Computed values

At the transition-state theory on ωB97M-V//r2SCAN+rVV10 level, N,N-dimethylaniline adsorbed on amorphous Al2O3 film surface with an areal OH density of 7.2/nm² (lateral cell area 1.11 nm², under 10 Pa of gas) (remark: not checked against measurements; one patch of a glass that a learned potential made; the slab has a lower form) shows a log10 of the equilibrium fractional coverage by the intact molecule at 250 °C, ignoring reactions of -1.2.
At the rev-vdW-DF2//r2SCAN+rVV10 level, the reaction Si-H* + Zr(NMe2)4 → Si-Zr(NMe2)3* + HNMe2 (ligand exchange on a hydrogen-ended surface) on Si0.5Ge0.5 (100) (2x1, H termination, 1 H/dimer atom) (1.22 nm² supercell) (remark: not checked against measurements; a lower path may exist; one random arrangement of the alloy) shows a forward reaction barrier from the adsorbed state of 0.44 eV, a transition-state energy relative to the separated reactants of -0.18 eV, a reverse activation energy from the adsorbed products of 0.34 eV and an overall energy barrier including desorption (largest rise from any state to a later one) of 0.44 eV.
According to RPBE//rev-vdW-DF2, CF3CO on the (111) surface of rhodium precovered with 4.0 CO species per nm² (supercell area of 1.01 nm²) (remark: the same calculation in rev-vdW-DF2 missed its lab check on clean surfaces) has a formation energy relative to H2O(g), CH4(g), HF(g) and H2(g) of 5.32 eV and a change in adsorption energy relative to the clean surface (positive = weaker binding) of 0.22 eV.
At the ωB97X-D3(BJ) level, the gas-phase reaction HfCpCl3 + Si(OH)(OSiH3)3 → HfCp(OH)Cl2 + SiCl(OSiH3)3 (second reactant: a molecular model of a lone silanol; surface modeled: silica) shows a r_Hf–O (new bond in product 1) of 1.91 Å, a Mayer bond order of the new Hf-O bond in the first product of 1.13, a Hirshfeld charge of Hf in the first product of 0.62 e, a length of the newly formed Si–Cl bond in the second product of 2.06 Å, a Mayer bond order of the new Si-Cl bond in the second product of 1.12 and a Si Hirshfeld charge (reaction site, product 2) of 0.57 e.
According to r2SCAN+rVV10, the reaction Si-O + HF → Si-F + H-O of one molecule with one Si-O bond in organosilicate glass (SiCOH) with one methyl group to three Si (modelled as Si30C10O55H30) (at one 1.64 Å bond picked for a low transition state, with the attacked Si bonded to 3 O and 1 C, and the leaving O to 2 Si at an angle of 124° to the bond) (remark: this method missed its lab check on reaction energies; the glass is a bond-switching model) has a G(products) − G(reactants) at 25 °C with each gas at 1 bar of -0.09 eV, a G(products) − G(reactants) at 400 °C with each gas at 1 bar of 0.44 eV and a G(products) − G(reactants) at 900 °C with each gas at 1 bar of 1.11 eV.
At the ωB97M(2)//PBE0-D3(BJ) level, the gas-phase reaction CoF2 + SiH4 → CoHF + SiH3F (remark: not checked against measurements) shows a reaction enthalpy ΔHr at T = 298 K of -7.0 kJ mol⁻¹.
At the vdW-DF2 level, hexafluorobutadiene adsorbed on bare NiAl(110) (associative (non-dissociative) adsorption at 1.08 nm⁻²) (remark: the same calculation in r2SCAN+rVV10 missed its lab check; at best metastable, as a reacted form is lower in r2SCAN+rVV10) shows a binding energy to the surface (negative if bound) of -0.39 eV.
At the HSE06 level, Ba incorporated on the Si sublattice in sinoite (disilicon dinitride oxide) (remark: this charge state isn't settled) shows a dNN(Ba–O) at q = +3 of 2.32 Å, a Ba dopant offset from the lattice site at q = +3 of 2.36 Å, a dNN(Ba–O) at q = +2 of 2.33 Å, a Ba dopant offset from the lattice site at q = +2 of 2.21 Å, a dNN(Ba–O) at q = +1 of 2.28 Å and a Ba dopant offset from the lattice site at q = +1 of 2.09 Å.
According to B2GP-PLYP-D3(BJ)//ωB97X-D3(BJ), the gas-phase dissociative electron attachment e⁻ + SiEt(OMe)3 → Si(OMe)3 + C2H5⁻ (remark: not checked against measurements) has a thermodynamic threshold energy at 0 K of 4.22 eV.
At the HSE06-D3(BJ)//r2SCAN+rVV10 level, the reaction [CHO2]* + HfCl4 → Cl* + [CHO2]HfCl3 at a full inhibitor layer of HCOOH (bound by HCOOH + OH* → CHO2* + H2O; 4.1 per nm²) on amorphous SiO2 film surface with an areal OH density of 4.1/nm² (surface cell area 1.45 nm²) (remark: not checked against measurements; one patch of a glass that a learned potential made; the slab has a lower form) shows a reaction energy to the adsorbed products, relative to the separated reactants of -0.88 eV and a reaction energy including product desorption, relative to the separated reactants of 0.16 eV.
At the rev-vdW-DF2 level, Zn(iPr-amd)(C2H5) adsorbed on Cu(111) (iPr-amd: N,N'-diisopropylacetamidinate) (remark: this method missed its lab check on binding energies; some starts fell apart, so it may be short-lived) shows a harmonic Gibbs free energy of adsorption at 10 Pa and 200 °C of 0.10 eV, a harmonic Gibbs free energy of adsorption at 10 Pa and 300 °C of 0.43 eV and a harmonic Gibbs free energy of adsorption at 10 Pa and 400 °C of 0.76 eV.
At the RPBE//rev-vdW-DF2 level, the AlH3Cl* + Cu* -> AlH2Cl* + CuH* step on the Al-terminated θ-CuAl2(001) slab (remark: the surface itself rearranges; the saddle has no imaginary mode on a rigid slab) shows an E_act vs. separately adsorbed reactants of 0.08 eV.
According to B2GP-PLYP-D3(BJ)//ωB97X-D3(BJ), gaseous Ru(acac) (name: (acetylacetonato)ruthenium) (remark: not checked against measurements; a ground state's spin is unsure) has a vertical IP of 6.57 eV, an adiabatic ionization energy of 6.49 eV, a VEA of 0.21 eV and an electron affinity E(optimized neutral) − E(optimized anion) of 0.69 eV.
According to ωB97M-V//ωB97X-D3(BJ), the gas-phase dissociation NiCp(allyl)⁺ (rearranged) → Ni(allyl) + Cp⁺ (remark: not checked against measurements) has an E_diss at 0 K of 5.31 eV.
At the rev-vdW-DF2//r2SCAN+rVV10 level, the reaction HfCp(NMe2)3 → C11H22HfN3* + H* (by C-H scission; HfCp(NMe2)3 = (cyclopentadienyl)tris(dimethylamido)hafnium) at a full inhibitor layer of 2,2,6,6-tetramethyl-3,5-heptanedione (enol) (bound by Hthd → C11H19O2* + ½ H2; 1.3 per nm²) on bare W(110) slab (surface cell area 1.48 nm²) (remark: not checked against measurements) shows a transition-state energy relative to the separated reactants of 0.48 eV, a transition-state energy relative to the adsorbed state of 1.08 eV and a ΔETS, inhibited minus uninhibited surface, each at its best site of 3.15 eV.
According to ωB97X-D3(BJ), the product complex of the gas-phase ligand exchange Nb((CH3)3CN)(N(CH3)2)3 + AlCl3 → Nb((CH3)3CN)(N(CH3)2)2Cl + Al(N(CH3)2)Cl2 (2S+1 = 1) has an entropy difference ΔS vs. free reactants (298 K, 1 bar) of -218.3 J/(mol K), a length of the additional N-Al bond between the two reactants of 1.89 Å, a Mayer bond order of the additional N–Al bond between the two reactants of 0.71 and a Hirshfeld charge of the first reactant fragment of 0.34 e.
According to r²SCAN, a Zn atom (neighbours O at 1.82, 1.90 and 2.18 Å; nearest metal Ga at 2.75 Å; 1.68 Å from the defect) at an O vacancy (charge +1; the missing O was bonded to 1 In, 1 Ga and 1 Zn; nearest metals Zn at 1.7 Å, Ga at 2.1 Å, In at 2.5 Å, Ga at 3.2 Å and Ga at 3.5 Å) in melt-quenched amorphous InGaZnO4 (quench rate 270 K/ps) (remark: not checked against measurements; a learned potential made the glass; the isotropic part lacks core polarization; this form is never the stable one in HSE06) has an isotropic value of the ⁶⁷Zn hyperfine A tensor of 111 MHz, a ⁶⁷Zn HFC tensor principal value of least magnitude of 99.0 MHz, a ⁶⁷Zn HFC tensor principal value of intermediate magnitude of 105 MHz and a principal value of A(⁶⁷Zn) with the largest magnitude of 129 MHz.
According to ωB97M-V/SMD//B3LYP-D4, the H3PO4-assisted Si(NH2)(OH)2-NHSiH3 + H2O reaction (aqueous Si–N cleavage, silicon nitride cluster model) (with 3 extra explicit water molecules and 1 M etchant, via an associative route) (remark: this method missed its lab check; probably overstates the barrier, as another protonated group would leave first; ωB97M-V's Si-N barriers are far below those from measured etch rates) has a gas-phase electronic contribution to the activation free energy at 25 °C of 60.7 kJ mol⁻¹, a continuum solvation contribution to the Gibbs energy of activation at 25 °C of -2.3 kJ mol⁻¹, a contribution of the zero-point energy change to the free energy of activation at 25 °C of -11.3 kJ mol⁻¹, a thermal enthalpy term ΔH‡_therm of the Gibbs energy of activation at 25 °C of 0.5 kJ mol⁻¹ and a −TΔS‡ at 25 °C of -2.5 kJ mol⁻¹.
At the B3LYP-D4/C-PCM with no outer waters level, [In(C6H15NO3)(H2O)3]3+ in water (capped octahedral, singlet, ligand bound by 3 alcohol OH and 1 amine N, protonated at coordinated alcohol O ×3; ligand, in any protonation state: triethanolamine) shows a highest harmonic frequency of 3804 1/cm.
According to ωB97M-V/SMD//B3LYP-D4, the Ge–N hydrolysis step in wet etching of surface-oxidized germanium nitride by pure water (Ge(OH)3-NHGe(OH)3 cluster) (+3 explicit H2O, pure H2O, associative) (remark: this method missed its lab check; the change with temperature is unreliable) has a ΔG‡(80 °C, largest rise from reactants or any earlier minimum) of 73.5 kJ mol⁻¹, a log10 of the per-bond transition state theory rate in s⁻¹ at 80 °C in pure H2O of 2.0, a ΔG‡(160 °C, largest rise from reactants or any earlier minimum) of 89.2 kJ mol⁻¹ and a log10 of the per-bond transition state theory rate in s⁻¹ at 160 °C in pure H2O of 2.2.
At the r2SCAN with HSE06 band edges + a polaron self-interaction correction level, Ge on Hf's site in HfSiO4 (I41/amd) (in the growth that favours it most, with chemical potentials relative to the elements of -3.25 eV for Ge and -9.45 eV for Hf) (remark: not checked against measurements) shows a charge-state +1 formation energy (EF at the VB maximum) of 1.84 eV.
According to HSE06, near-interface Ge dangling bond (back bonds: 2 Ge, 1 O) in GeO2 on Ge(001) (0.9 Å into the Ge from interface 1, total charge 0, reaction: Ge-H → H in one of that atom's back bonds) (remark: one path at one site in one model; the bonds that change differ from those named; not checked against measurements) has an Ea,fwd of 1.40 eV, a barrier height for the reverse reaction of 0.61 eV and a ΔE_rxn of 0.78 eV.
According to r2SCAN+rVV10, bis(ethylbenzene)molybdenum adsorbed on a full inhibitor layer of acetylacetone (enol) (bound by Hacac → C5H7O2* + ½ H2; 3.4 per nm²), less one molecule per cell, on TiN (100), bare (surface cell area 1.78 nm²) (remark: not checked against measurements; its electronic state is in doubt) has a molecular adsorption energy, E(surface + molecule) − E(surface) − E(molecule) of -0.74 eV.
At the HSE06 on r2SCAN geometries level, an O atom (bonded to 2 In and 2 Ga; 3.83 Å from the defect) at interstitial H (charge -1; as H on metal; nearest metals In at 1.8 Å, In at 2.2 Å, In at 2.5 Å, In at 3.0 Å and In at 3.1 Å) in amorphous ternary oxide containing indium and gallium in a mole ratio of 3 to 1 (remark: such values missed their lab check; a learned potential made the glass; usually not the lowest form at this charge; the sign means little, as η is near 1) shows a ¹⁷O quadrupolar coupling constant C_Q of -3.16 MHz.
At the r2SCAN+rVV10 level, monoclinic P21/c HfO2 with 6.25% cation-site Ba doping and 3.12% of O sites vacant for charge compensation (zero pressure, one Hf30Ba2O62 SQS) (remark: not checked against measurements) shows an energy referenced to the polar Pca21 structure of 4.1 meV per formula unit.
According to r2SCAN+rVV10, monoclinic HfO2 (P21/c) alloyed with Sc and P at 9.38% and 9.38% of the metal sites, respectively (zero pressure, one Hf26Sc3P3O64 SQS) has a CN_eff(O) of 2.8 and an average bond length of O of 2.008 Å.
At the r2SCAN-D4//rev-vdW-DF2 level, solid Zn(C9H16NO)2 (C9H16NO has SMILES CCCCN=C(C)C=C(C)[O-]) (molecular crystal, space group P-1, Z = 2 in the primitive cell) (remark: the same calculation in rev-vdW-DF2 missed its lab check on differences between like compounds) shows an E_sub (no ZPE or thermal corrections) of 134.6 kJ mol⁻¹, a sublimation enthalpy ΔH_sub at 298 K of 130.5 kJ mol⁻¹ and a ΔE_disp (D4 part of the static sublimation energy) of 84.3 kJ mol⁻¹.
According to ωB97X-D3(BJ), gaseous BEt2Cl⁻ (doublet, anion of: chlorodiethylborane) (remark: the ion is at best metastable) has a distance from central B to ligand C of 1.609 Å, a distance between the boron and chlorine atoms of 1.920 Å, a ∠C–B–C of 119 ° and a θ_C-B-Cl of 111 °.
According to harmonic transition-state theory on RPBE//rev-vdW-DF2, the transfer of one hydrogen atom from adsorbed CH3NCH to the Mo/N-terminated β-Mo2N(001) surface to leave adsorbed CH3NC has a decadic logarithm of the forward rate coefficient in s⁻¹ at 200 °C of 9.1, a decadic logarithm of the forward rate coefficient in s⁻¹ at 300 °C of 9.8, a decadic logarithm of the forward rate coefficient in s⁻¹ at 400 °C of 10.4 and a log10(k_rev/s⁻¹) at 300 °C, per site at unit coverages of 8.2.
At the PBEsol level, Au_5/Si(100)-p(2×2), clean, asymmetric dimers (most favorable adsorption geometry found, cluster unreacted with the surface) (remark: the same calculation in r2SCAN+rVV10 missed its lab check; may include a change of the surface itself; rests on an intact structure that is metastable against reacting with the surface) shows a binding energy of one atom to the rest of the adsorbed cluster, relative to an isolated adatom (positive if bound) of 0.54 eV.
According to DD-PBE0, an O vacancy holding one H in amorphous In-Ga-Zn oxide (In:Ga:Zn = 1:1:2) (remark: a learned potential made the glass; not checked against measurements; leaves out levels buried in the valence band; some of its traps are shallow in r2SCAN, and may ionise in a larger cell) has a σ(occupied KS defect level) over sites, q = -1 of 0.36 eV.
According to PBE0-D3(BJ)/SMD//B3LYP-D4, the Si-C hydrolysis step in acidic wet etching of low-k OSG (modeled by the SiF3-CH3 cluster) with aqueous H3O⁺ (with 4 extra explicit water molecules and 1 M etchant, via an associative route) (remark: this method missed its lab check; probably too high, as the hydronium must stay beside the bond) has a relative Gibbs energy of the pre-reactive complex (25 °C, separated reactants as zero) of 31.0 kJ mol⁻¹, a G(TS1) − G(separated reactants) for Si–O bond formation with H transfer at 25 °C of 74.5 kJ mol⁻¹, a relative Gibbs energy of the intermediate adduct (25 °C, separated reactants taken as zero) of 68.8 kJ mol⁻¹, a Gibbs energy of the second transition state relative to the separated reactants (Si-O forms, Si-C breaks and H transfer, 25 °C) of 164.9 kJ/mol and a Gibbs free energy of the product complex relative to the separated reactants at 25 °C of -36.1 kJ mol⁻¹.